First-principles data

| Compound | Symmetry | Theory | Result |
|---|---|---|---|
| Hf$_{2}$TiNi$_{3}$PdAs$_{4}$ | Pm | r2SCAN | states at Fermi level with spin-orbit coupling 0.17 per eV per atom |
| YMgRh4Al2 | P4/mmm | r2SCAN | resistivity times mean free path along worst axis 22.8 ×10⁻¹⁶ Ω m² |